{"compound": "Ge4P2BrCl", "system": "two-dimensional (2D) nanosheet, +1.5% in-plane uniaxial strain perpendicular to the shortest lattice vector", "method": "PET-OMAD-S (machine-learned potential)", "E_strain [meV/atom]": 0.424, "uniaxial stress (tension positive) [N/m]": 0.461}
{"compound": "SrBiCuSe3", "space_group": "Cmcm", "method": "DFT (PBE)", "E_f [eV atom⁻¹]": -0.85}
{"compound": "tetragonal CrNi3Tl2Se4", "space_group": "P-4m2, No. 115", "system": "uniaxial [001] strain of -1%", "method": "SevenNet-0 (machine-learned potential)", "remark": "doubtful: it relaxed to a cell whose proportions differ from the given one's by over 8%", "mean atomic volume [Å^3/atom]": 20.5}
{"compound": "monoclinic Zr3Nb2O10", "space_group": "C2/m, No. 12", "method": "DFT (PBE)", "remark": "doubtful: the average over energy may be far from the value at the Fermi level itself, and can even change the other way", "density of states within about 0.4 eV of the Fermi energy [states/eV per atom]": 0.478}